Calculated properties

The (0001) surface of Ba4Nb2O9 (P63/m) (ending in half a plane of Ba over 3 O, from the bulk band edges) was studied in r²SCAN, where its electron affinity χ equals -0.65 eV. Within r²SCAN, the (111) surface of ZrSn2 (Fddd) (ending in Sn over Sn and Zr) is found to have a scalar surface stress ½ Tr f (positive if tensile) of 1.9 N/m. Within r²SCAN, the (10-10) surface of ScPtSn (P-62c) (ending in Sc over Sc and 2 Pt) is found to have a scalar surface stress ½ Tr f (positive if tensile) of 1.7 N/m. an Y2FeGaC(110) slab (P4/mmm) (outermost layer 2 Y, subsurface FeGaC) was studied in r²SCAN, where its WF equals 3.22 eV. Within r²SCAN, the bismuth–gadolinium anti-site defect pair in Gd2BiO2 (I4/mmm) (charge: 0) is found to have a total energy change on exchanging the positions of two nearby atoms of 7.41 eV. Within HSE, Al migration by the interstitial mechanism in WSe2 (P63/mmc) (bulk 2H, charge +1) is found to have a ΔEm for migration in the (0 0 1) plane of 1.30 eV. Within r2SCAN with HSE06 band edges, Bi-site Pb (Pb_{Bi}) in Ca2BiVO6 (Cmc21) is found to have a (0/−) thermodynamic transition level above the valence band edge of 1.50 eV and a (0/−) thermodynamic transition level below the conduction band edge of 2.70 eV. Within r²SCAN, a neutral vacancy on the Pu sublattice (V_{Pu}) in Pu4Fe3Al16 (P4/mmm) (Pu-rich) is found to have an E_form of 3.17 eV.